DFT results

When monoclinic Hg3PaS2Cl6 in C2/m is calculated with r²SCAN+rVV10, the Hg–S nearest-neighbor distance is 2.43 Å and the Pa–Cl nearest-neighbor distance is 2.62 Å.